First-principles data

K2Sn2S5 in C2/c (r2SCAN+rVV10 optimized structure) was studied in G0W0 and the Bethe-Salpeter equation, for the lowest exciton, which may be dark or indirect (remark: estimated for the indirect exciton, with the direct one at 2.60 eV), where its theoretical optical bandgap equals 2.41 eV. In experiments on it, the band gap is 2.36 eV (monoclinic). Within r²SCAN+rVV10 with independent particles and HSE06's gap, where absorption reaches 1 per μm, Cs3Cu2I5 in Pnma (on the r2SCAN+rVV10 structure) is found to have a theoretical optical bandgap of 4.04 eV. Experimentally, it has a band gap of 3.8 eV (single crystal).